Calculated properties

| Compound | Symmetry | System | Functional | Remark | Substitutional energy [eV] |
|---|---|---|---|---|---|
| monoclinic Ge2N8Si3Sn | C2, No. 5 | In-on-Si substitution (InSi) (site 2 of 2), 1/6 substitution | PBE+D3(BJ) | doubtful: it includes the strain energy of another functional's geometry | 4.52 |
| CuAlTe2 | I-42d | Si substituting for Al, 1 in 8 | PBEsol | - | 1.83 |
| orthorhombic antimony selenide | - | As-on-Se substitution (AsSe) (3-fold site), 1/24 substitution | MACE-MPA-0+D3(BJ) (machine-learned potential) | - | 0.92 |
| rhombohedral KPt2Se3 | R-3m, No. 166 | Ir-on-Pt substitution (IrPt) (6-fold site), 1/8 substitution | PW91 | doubtful: it includes the strain energy of another functional's geometry | 0.93 |
| rock-salt NbC | Fm-3m | Zr substituting for Nb, 1 in 16 | PBEsol | - | -0.51 |
| trigonal MgO6Zn5 | P3m1, No. 156 | F-on-O substitution (FO) (site 2 of 6), 1/18 substitution | PBE | - | -0.03 |
| cubic Laves phase Al2Lu | - | Sr-on-Lu substitution (SrLu), 1/8 substitution | SCAN | doubtful: it includes the strain energy of another functional's geometry | 1.27 |
| tetragonal B2Nb3 | P4/mbm, No. 127 | Cr-on-Nb substitution (CrNb) (6-fold site), 1/18 substitution | PBE | - | 1.36 |
| trigonal GaN6Sc3Y2 | P3m1, No. 156 | Sr-on-Y substitution (SrY) (site 2 of 2), 1/8 substitution | r2SCAN | doubtful: it includes the strain energy of another functional's geometry | 4.19 |
| hexagonal S2Se2TaW | P-6m2, No. 187 | Bi-on-Se substitution (BiSe), 1/8 substitution | PBE+D3(BJ) | - | 2.06 |
| Heusler Ag2InLi | Fm-3m, No. 225 | Mg-on-Ag substitution (MgAg), 1/16 substitution | PET-MAD-S 1.6 (machine-learned potential) | - | -0.13 |
| triclinic AsGa3In2N4 | P1, No. 1 | Be-on-Ga substitution (BeGa) (site 1 of 3), 1/9 substitution | PET-OMat-S (machine-learned potential) | - | 0.20 |
| tetragonal ordered Sn0.25Si0.75 | P-4m2, No. 115 | As-on-Sn substitution (AsSn), 1/8 substitution | PBEsol | - | 0.13 |
| CNb2Sn MAX phase | P63/mmc, No. 194 | In-on-Sn substitution (InSn), 1/8 substitution | SevenNet-0 (machine-learned potential) | - | 0.00 |
| rhombohedral ordered Ge1.5Si1.5N4 | R3, No. 146 | O-on-N substitution (ON) (next to 3 Si), 1/16 substitution | r2SCAN | doubtful: it includes the strain energy of another functional's geometry | 0.82 |
| tetragonal IrZr2 | I4/mcm, No. 140 | Ag-on-Ir substitution (AgIr), 1/8 substitution | PBEsol | - | 2.06 |